First-principles data

Rb3AgBr4 (space group Pm-3m)
functional: PBEsol
direction-averaged optical dielectric constant: 3.392
n∞ (orientational average): 1.842
refractive index difference ne − no: 0.000

InAlN2 (space group P3m1)
functional: RPBE
average electron effective mass: 0.15 m0